When the reaction Si-CH3 + HBr → Si-Br + CH4 of one molecule with one Si-CH3 bond in hydrogenated amorphous silicon carbide (SiC:H) with 42% H (modelled as Si40C44H60) (at one 1.86 Å bond picked as typical, with the attacked Si bonded to 4 C, and the leaving C to 3 H and 1 Si at angles of 107°, 113° and 114° to the bond) is calculated with rev-vdW-DF2 on r2SCAN+rVV10 geometries (remark: barely checked against measurements; the glass is a bond-switching model; probably about 0.2 eV too low, to judge by coupled cluster on molecules; the highest of 2 saddles), the reaction barrier measured from the free molecule and the empty glass is 1.52 eV and the activation energy relative to the molecule's lowest-energy state next to the bond is 1.37 eV. We ran one-shot HSE06 on r2SCAN+rVV10 orbitals and geometries on a free-standing (101) slab of tetragonal (P42/nmc) Hf0.5Zr0.5O2 with 6 cation layers (3.6 × 3.6 × 5.2 Å cell for indexing, Hf and Zr alternating by plane, bare, 1 Mg replacing Hf and 1 V_O per 45 Å² cell, dopants in the middle layers of the film) (remark: not checked against measurements; includes the doped film's leaving its phase; the k-mesh can miss a band edge) and found that its ionization energy of the surface with the higher vacuum level is 7.43 eV, its ionization potential (IP) at the face with the lower vacuum level is 7.36 eV, its electron affinity Eea of the termination with the higher vacuum energy is 2.14 eV, its EEA on the low-vacuum-level side of the slab is 2.06 eV and its calculated band gap (counting any surface states) is 5.30 eV. When an O atom (neighbours Ga at 1.87 Å (which has 5 O), In at 2.17 Å (6 O), In at 2.28 Å (6 O), In at 2.41 Å (6 O)) in amorphous In-Ga oxide (In:Ga = 2:1) (defect-free, quenched sample 8, 1 eV broadening, energy scale calibrated to ZnO's measured peak) is calculated with r2SCAN with half a core hole (remark: such values missed their lab check; a learned potential made the glass), the O K-edge onset energy (σ = 0.25 Mb) is 532.15 eV, the absorption-weighted mean photon energy ⟨E⟩ at the O K edge from 528 to 548 eV is 538.51 eV, the 1st peak energy in O K-XANES (of 2 peaks) is 534.7 eV and the energy position of oxygen K-edge XANES peak 2 of 2 is 540.0 eV. When gaseous SiH3O (name: siloxy radical) is calculated with G0W0@ωB97X-D3(BJ)//ωB97X-D3(BJ) (remark: not checked against measurements), the binding energy of occupied level 1, counted from the highest, with levels of like energy grouped is 11.8 eV, the binding energy of occupied level 2, counted from the highest, with levels of like energy grouped is 12.4 eV, the binding energy of occupied level 3, counted from the highest, with levels of like energy grouped is 13.0 eV, the binding energy of occupied level 4, counted from the highest, with levels of like energy grouped is 13.4 eV, the binding energy of occupied level 5, counted from the highest, with levels of like energy grouped is 13.9 eV and the binding energy of occupied level 6, counted from the highest, with levels of like energy grouped is 14.0 eV. When gaseous GaMe2(OEt) (name: ethoxodimethylgallium) is calculated with binary-encounter-Bethe (BEB) theory on G0W0 levels//ωB97X-D3(BJ) (remark: not checked against measurements), the electron-impact ionization rate constant (Maxwellian EEDF, Te = 2 eV) is 3.4e-16 m³/s, the electron-impact ionization rate constant (Maxwellian EEDF, Te = 3 eV) is 3e-15 m³/s, the electron-impact ionization rate constant (Maxwellian EEDF, Te = 5 eV) is 2.1e-14 m³/s and the electron-impact ionization rate constant (Maxwellian EEDF, Te = 10 eV) is 1.1e-13 m³/s. When subsurface B migration toward the (110) surface of Nb (1.6 B atoms/nm², from the lowest-energy site at a depth of 2.15–4.3 Å to the lowest-energy site within 2.15 Å below the surface) is calculated with r2SCAN+rVV10 on rescaled rev-vdW-DF2 geometries (remark: not checked against measurements), the energy barrier for the entire pathway, neglecting zero-point vibrational energy is 1.18 eV. We ran rev-vdW-DF2 on the reaction AlH3(N(CH3)3)* → AlH2(N(CH3)3)* + H* on Al-terminated D023-ZrAl3(110) (remark: this method missed its lab check; only an estimate, as no saddle converged) and found that its activation energy from the adsorbed reactant is 0.07 eV and its Ea,app (from the gas-phase reactant) is -1.66 eV. We ran rev-vdW-DF2 on the reaction CHCHCHCHC* → CCHCHCHC* + H* on Si-terminated Mo5Si3(110) (remark: not checked against measurements) and found that its ΔE_rxn (species adsorbed separately) is -0.33 eV.